Computed values

| crystal | case | functional | remark | core-level Zr 3d binding-energy shift (relative to the perfect crystal) [eV] |
|---|---|---|---|---|
| monoclinic ZrO2 | zirconium-site vanadium, charge +1, atom: Zr with 7 O at 2.04 to 2.34 Å, 3.9 Å from the defect | PBEsol ΔSCF on r2SCAN geometries | such values missed their lab check, which had only other elements | 0.37 |